DFT results

ordered Cd0.25Zn0.75O in Pmn2_1 | r2SCAN | vibrational free energy (50 K) 56 meV/atom | vibrational free energy (100 K) 53 meV/atom | vibrational free energy (200 K) 41 meV/atom | vibrational free energy (298 K) 20 meV/atom | vibrational free energy (600 K) -81 meV/atom | vibrational free energy (1000 K) -272 meV/atom
CaGeSeO6 in P-31c | r2SCAN | vibrational free energy (50 K) 79 meV/atom | vibrational free energy (100 K) 78 meV/atom | vibrational free energy (200 K) 72 meV/atom | vibrational free energy (298 K) 59 meV/atom | vibrational free energy (600 K) -13 meV/atom | vibrational free energy (1000 K) -162 meV/atom